Calculated properties

We ran PET-OMat-S (machine-learned potential) on Mn₃Co₇(101) surface (P4/mmm) (slab thickness = 9.6 Å) (remark: not the ground state) and found that its surface energy is 2.64 J/m2. When a neutral Hf-on-Ni antisite defect (Hf_Ni) in HfZrNi₄ (F4̄3m) (relative to the pure elements, supercell of 24 atoms) is calculated with optB86b-vdW (remark: doubtful: it includes the strain energy of another functional's geometry), the defect formation energy is 0.95 eV. When substitutional Br on the O site (Br_O) (site 2 of 2) in tricalcium tungstate (Ca₃WO₆) (R3̄) (1 out of 24) is calculated with DFT (PBEsol), the net spin moment of the cell is 1 μB and the largest spin moment on one atom is 0.144 μB. We ran r²SCAN+rVV10 on pyrite-type lead(IV) oxide (Pa3̄) and found that its calculated gap between filled and empty levels is 0.000 eV. When substitutional Ag on the Rh site (Ag_Rh) (next to 4 Ir and 8 Rh) in IrRh₆Zn (P4/mmm) (1 out of 24) is calculated with DFT-LDA, the density of states within about 0.4 eV of the Fermi level is 1.075 states/eV per atom. We ran r²SCAN+rVV10 on substitutional Ru on the Ga site (Ru_Ga) in Ti₂GaN (P6₃/mmc) (1 out of 8) and found that its density of states within about 0.4 eV of the Fermi level is 0.416 states/eV per atom. When MgCd₂ZnS₄(112̄0) surface (R3m) (slab thickness = 6.0 Å) is calculated with HSE06 hybrid DFT, the calculated smallest direct gap is 3.198 eV. When Hg substituting for Al in Ta2AlC MAX phase (P63/mmc) (1 in 8) is calculated with r2SCAN meta-GGA, the lattice constant a is 3.083 Å, the lattice constant c is 14.02 Å, the mean distance from the doped site to its 12 nearest neighbours is 2.994 Å and the change in volume per atom is 1.068 %. We ran HSE06 hybrid DFT on KLiO(001) surface (Cmce) (slab thickness = 6.4 Å) and found that its ionization energy is 4.45 eV. When TiTa₄W₅(110) surface (P4/mmm) (slab thickness = 9.0 Å) is calculated with HSE06 hybrid DFT, the density of states within about 0.2 eV of the Fermi level is 0.712 states/eV per atom. We ran DFT (PBEsol) on Cu₃AuAg₂In₄Sn₂ (Fmm2) and found that its energy of formation is -0.02 eV/atom. We ran MACE-MPA-0 (machine-learned potential) on LaPd₄In₂(101) surface (I4/mmm) (slab thickness = 4.4 Å) and found that its surface energy is 0.89 J/m2.